DFT results

Task: estimate the DFT (r2SCAN) result for a Ni dopant on a Zn site in wurtzite ZnO (most stable configuration of each charge state) (remark: not checked against measurements).
Answer: relaxation volume in charge state 0 -0.4 Å3, biaxial strain coefficient of the formation energy, (001) plane, tensile strain positive, charge state q = 0 -13 meV/%, rate of change of the formation energy with uniaxial-stress tensile strain along [100], q = 0, lowest value over orientations -10 meV/% and rate of change of the formation energy with uniaxial-stress tensile strain along [100], q = 0, highest value over orientations 9 meV/%

Task: estimate the DFT (PBEsol) result for Zn on Ti's site in α-Ti (P63/mmc) (remark: this method missed its lab check).
Answer: defect relaxation volume -3.8 Å3, strain derivative of the formation energy under tensile biaxial strain in the (001) plane 45 meV/% and strain coefficient of the formation energy for uniaxial stress along [100], tension positive 13 meV/%

Q: What does DD-r2SCAN give for a Sc dopant on a La site in A-La2O3 (most stable configuration of each charge state) (remark: not checked against measurements)?
A: The relaxation volume (charge state -1, electron reservoir at the VBM) is -3.7 Å3 and the trace of the relaxation volume tensor for q = -1, EF at the CBM is -4.2 Å3.

Q: What does DFT (PBEsol) give for an Au dopant on a Ni site in MnP-type NiSi (Pnma, #62) (remark: not checked against measurements)?
A: The defect relaxation volume is 9.4 Å3, the strain derivative of the formation energy under tensile biaxial strain in the (001) plane is -133 meV/% and the strain coefficient of the formation energy for uniaxial stress along [100], tension positive is -35 meV/%.